{"formula": "BrClPb", "sg": "Pmn21", "xc": "r2SCAN", "ρ_calc [g/cc]": 5.12, "E_compound − E_competing phases [meV atom⁻¹]": 40}
{"formula": "SiAs", "sg": "P63/mmc", "xc": "r2SCAN+rVV10, averaged at 300 K", "direction-averaged hole mass [m_e]": 0.319}
{"formula": "H6NaRuZr", "sg": "F-43m", "xc": "r2SCAN", "formation energy from the elements [eV/atom]": -0.33}
{"formula": "RhTe", "sg": "Pm-3m", "xc": "PBEsol", "ρ_calc [g/cc]": 10.60, "DOS(EF) [per eV per atom]": 0.81}